Calculated properties

When the reaction Ru(PhEt)(Et-chd) → Ru(PhEt)* + Et-chd* (Ru(PhEt)(Et-chd) = (1-ethyl-1,4-cyclohexadiene)(ethylbenzene)ruthenium) at a full inhibitor layer of butylphosphonic acid (bound by BuPO3H2 → PC4H10O3* + ½ H2; 5.6 per nm²), less one molecule per cell, on bare TiN(100) (1.78 nm² cell) is calculated with r2SCAN+rVV10 (remark: not checked against measurements; a surface atom is drawn up, over an unknown barrier; from a constrained structure, not a true saddle; its electronic state is in doubt), the transition-state energy relative to the separated reactants is 7.91 eV, the Ea from the adsorbed state is 8.52 eV and the transition-state destabilization by the inhibitor (positive if raised), inhibited minus uninhibited surface at their respective best sites is 7.80 eV.
When the reaction Hf(NMe2)4 → C8H23HfN4* + H* (by C-H scission; Hf(NMe2)4 = tetrakis(dimethylamido)hafnium) at a full inhibitor layer of HCOOH (bound by HCOOH → CHO2* + ½ H2; 6.7 per nm²) on Cu(111) (clean surface) (1.48 nm² cell) is calculated with r2SCAN+rVV10 (remark: not checked against measurements; an unconfirmed saddle; the inhibitors move aside, over an unknown barrier), the transition-state energy relative to the separated reactants is -0.47 eV and the Ea from the adsorbed state is 0.42 eV.
We ran ωB97M-V//r2SCAN+rVV10 on the reaction N-H* + RuCpEt(CO)2 → N-RuEt(CO)2* + CpH (RuCpEt(CO)2 = dicarbonyl(cyclopentadienyl)(ethyl)ruthenium) at a full inhibitor layer of acetylacetone (enol) (bound by Hacac + NH2* → C5H7O2* + NH3; 3.4 per nm²), less one molecule per cell, on amorphous Si3N4 with 4.3 NH2 and 4.3 NH per nm² (1.16 nm² cell) (remark: not checked against measurements; an unconfirmed saddle; its edge-sharing tetrahedra may be unusually reactive; one patch of a glass that a learned potential made; the slab has a lower form) and found that its transition-state energy relative to the separated reactants is 2.04 eV, its Ea from the adsorbed state is 2.97 eV and its transition-state destabilization by the inhibitor (positive if raised), inhibited minus uninhibited surface at their respective best sites is 0.77 eV.
We ran optB88-vdW//r2SCAN+rVV10 on the reaction O-H* + Ru(C6H6)(chd) → O-Ru(chd)(C6H6·H)* (Ru(C6H6)(chd) = (benzene)(1,3-cyclohexadiene)ruthenium) on amorphous Al2O3 with 7.2×10¹⁴ OH/cm² (1.11 nm² cell) (remark: r2SCAN+rVV10 missed its lab check on barriers; a lower path may exist; one patch of a glass that a learned potential made; the slab has a lower form) and found that its transition-state energy relative to the separated reactants is 0.79 eV.
We ran rev-vdW-DF2//r2SCAN+rVV10 on the reaction C6H17N2Si* + H2 → SiMe2(NMe2)2 + H* at a full inhibitor layer of bis(dimethylamino)dimethylsilane (bound by SiMe2(NMe2)2 → SiC6H17N2* + ½ H2; 2.0 per nm²) on Mo(110) (clean surface) (1.54 nm² cell) (remark: r2SCAN+rVV10 missed its lab check on layers' densities and losses; a barrierless path may exist; a higher saddle may lie on the way) and found that its transition-state energy relative to the separated reactants is -0.06 eV and its largest on-path barrier, referenced to a local minimum along the path is 1.05 eV.
When the reaction Si-H + HF → Si-F + H2 of one molecule with one Si-H bond in a-Si:H with C_H = 10 at.% (simulation cell: H12Si108) (lowest found in a search over such bonds) is calculated with r2SCAN+rVV10 (remark: barely checked against measurements; a learned potential made the glass; some cells of the glass have a lower form; probably about 0.2 eV too low, to judge by coupled cluster on molecules), the energy of the transition state with respect to the separated reactants (free molecule and glass) is 0.91 eV.
When the reaction Si-O + NH3 → Si-NH2 + H-O of one molecule with one Si-O bond in normal-density amorphous SiO2 generated by bond switching (at one 1.64 Å bond picked for a low product, with the attacked Si bonded to 4 O, and the leaving O to 2 Si at an angle of 143° to the bond) is calculated with r2SCAN+rVV10 (remark: barely checked against measurements; the glass is a bond-switching model; probably about 0.2 eV too low, to judge by coupled cluster on molecules), the energy of the transition state with respect to the separated reactants (free molecule and glass) is 0.68 eV and the barrier height from the molecule's lowest-energy configuration adjacent to the bond is 1.12 eV.
When the reaction Ta-O + HF → Ta-F + H-O of one molecule with one Ta-O bond in amorphous Ta2O5 network (at one 2.01 Å bond picked for a low transition state, with the attacked Ta bonded to 5 O, and the leaving O to 3 Ta at angles of 100° and 141° to the bond) is calculated with r2SCAN+rVV10 (remark: barely checked against measurements; a learned potential made the glass; probably about 0.2 eV too low, to judge by coupled cluster on molecules; the search is unsure in glasses with a metal; the attacked bond doesn't fully break), the energy of the transition state with respect to the separated reactants (free molecule and glass) is -0.26 eV and the barrier height from the molecule's lowest-energy configuration adjacent to the bond is 0.44 eV.
When the reaction SiH2(NEt2)2 → SiH(NEt2)2* + H* (SiH2(NEt2)2 = bis(diethylamino)silane) at a full inhibitor layer of (dimethylamino)trimethylsilane (bound by SiMe3(NMe2) → SiC5H14N* + ½ H2; 1.9 per nm²), less one molecule per cell, on Ru(0001) (clean surface) (1.57 nm² cell) is calculated with optB88-vdW//r2SCAN+rVV10 (remark: not checked against measurements; the inhibitors move aside, over an unknown barrier), the transition-state energy relative to the separated reactants is -3.39 eV, the Ea from the adsorbed state is 0.00 eV and the final-state energy with products adsorbed, relative to reactants at infinite separation is -3.48 eV.
We ran rev-vdW-DF2//r2SCAN+rVV10 on the reaction MoO2Cl2 → MoO2Cl* + Cl* at a full inhibitor layer of 3-hexyne (bound by hexyne → C6H9* + ½ H2; 3.4 per nm²), less one molecule per cell, on W(110) (clean surface) (1.48 nm² cell) (remark: not checked against measurements; an unconfirmed saddle) and found that its transition-state energy relative to the separated reactants is -3.94 eV and its Ea from the adsorbed state is 0.33 eV.
When the reaction MoO2Cl2 → MoO2Cl* + Cl* at a full inhibitor layer of (dimethylamino)trimethylsilane (bound by SiMe3(NMe2) + H* → SiC3H9* + C2H7N; 2.5 per nm²), less one molecule per cell, on amorphous HfO2 with 6.7×10¹⁴ OH/cm² (1.19 nm² cell) is calculated with rev-vdW-DF2//r2SCAN+rVV10 (remark: not checked against measurements; from a constrained structure, not a true saddle; one patch of a glass that a learned potential made), the transition-state energy relative to the separated reactants is -1.33 eV and the transition-state destabilization by the inhibitor (positive if raised), inhibited minus uninhibited surface at their respective best sites is 0.02 eV.
We ran rev-vdW-DF2//r2SCAN+rVV10 on the reaction Ru(CO)3(tmm·H)* + H2 → RuH(CO)3(tmm·H)* + H* (with that H on an atom that held the fragment) on hydroxylated monoclinic ZrO2(-111), with 4.5 bridging OH per nm², carrying the product of O-H* + Ru(tmm)(CO)3 → O-Ru(CO)3(tmm·H)* (1.33 nm² cell) (remark: not checked against measurements; the reference surface relaxed to a lower form; the surface rearranged as it relaxed) and found that its transition-state energy relative to the separated reactants is 1.13 eV and its final-state energy with products adsorbed, relative to reactants at infinite separation is -0.34 eV.
When the reaction Si-C + HF → Si-F + H-C of one molecule with one Si-C bond in hydrogenated amorphous silicon carbonitride (a-SiCN:H, 21 at.% H, Si46N32C26H28 cell) (lowest found in a search over such bonds) is calculated with r2SCAN on r2SCAN+rVV10 geometries (remark: barely checked against measurements; the glass is a bond-switching model; this glass's gap and easiest reactions may be those of defects; probably about 0.2 eV too low, to judge by coupled cluster on molecules), the energy of the transition state with respect to the separated reactants (free molecule and glass) is 0.34 eV.
When the reaction [C4H9S]* + MoCl5 → Cl* + [C4H9S]MoCl4 at a full inhibitor layer of butanethiol (bound by BuSH + OH* → C4H9S* + H2O; 4.1 per nm²) on OH-terminated a-WO3 (4.1 OH/nm²) as a model for tungsten native oxide (1.46 nm² cell) is calculated with HSE06-D3(BJ)//r2SCAN+rVV10 (remark: not checked against measurements; a lower path may exist; an unconfirmed saddle; one patch of a glass that a learned potential made), the transition-state energy relative to the separated reactants is 0.24 eV and the Ea from the adsorbed state is 1.04 eV.
We ran optB88-vdW//r2SCAN+rVV10 on the reaction Ru(tmm)(CO)3 → Ru(tmm)(CO)2* + CO (Ru(tmm)(CO)3 = tricarbonyl(trimethylenemethane)ruthenium) at a full inhibitor layer of acetic acid (bound by AcOH + OH* → C2H3O2* + H2O; 5.6 per nm²) on Cu2O(100) surface bearing 5.6 bridging OH groups per nm², representing the native oxide of copper (1.43 nm² cell) (remark: not checked against measurements; a surface atom is drawn up, over an unknown barrier; from a constrained structure, not a true saddle; its electronic state is in doubt) and found that its transition-state energy relative to the separated reactants is 3.71 eV, its Ea from the adsorbed state is 4.28 eV and its transition-state destabilization by the inhibitor (positive if raised), inhibited minus uninhibited surface at their respective best sites is 3.05 eV.
When the reaction Si-O + NH3 → Si-NH2 + H-O of one molecule with one Si-O bond in amorphous SiOₓ with x = 1.75 (modelled as Si40O70) (at one 1.63 Å bond picked as typical, with the attacked Si bonded to 3 O and 1 Si, and the leaving O to 2 Si at an angle of 144° to the bond) is calculated with r2SCAN+rVV10 (remark: barely checked against measurements; the glass is a bond-switching model; probably about 0.2 eV too low, to judge by coupled cluster on molecules), the energy of the transition state with respect to the separated reactants (free molecule and glass) is 2.06 eV and the barrier height from the molecule's lowest-energy configuration adjacent to the bond is 2.62 eV.